Simulation summary

According to r2SCAN+rVV10, the (001) surface of Sb2Te3 in C2/m has a specific surface energy of 0.15 J m⁻².